PBE gives PZO in Pm-3m (at p = 20 GPa) a calculated bandgap energy of 2.5 eV.
PBEsol gives Hf2WMoN4 in C2/m (-1.2% uniaxial strain along [010]) a calculated bandgap energy of 0.0 eV.